[HSE] CoPtF6 in R-3: magnetic moment = 0.4 μB per atom
[GGA-PBEsol] MgNd2Ni2 in P4/mbm, (100) surface, 3.7 Å film: magnetic moment = 1.4 μB per atom
[MACE-MPA-0 (machine-learned potential)] Hf6Fe5Co in Immm (remark: without LO-TO splitting): highest zone-center phonon = 223 cm⁻¹
[HISS] MgTi5Ni6 in C2/m, Ta_Ti defect (site 2 of 3), on 1 of 10 sublattice sites: density of states within about 0.4 eV of the Fermi level = 0.514 states/eV per atom
[MS-PBEl] rhombohedral BiFeO3 in R3c, Sr_Bi defect, on 1 of 8 sublattice sites (remark: doubtful: it includes the strain energy of another functional's geometry): substitution energy = -3.7 eV
[HSE] HfNb2Pd15Si3 in Cmmm (remark: doubtful: it includes the strain energy of another functional's geometry): formation energy = -0.7 eV per atom
[r²SCAN+SOC] HfZr2TiSi8 in Amm2, Nb_Zr defect, on 1 of 8 sublattice sites (remark: doubtful: it includes the strain energy of another functional's geometry): substitution energy = 0.9 eV
[SG4] Ba2AuCuAs2(11-20) in P-6m2, 11.0 Å thick layer: electron affinity = 3.1 eV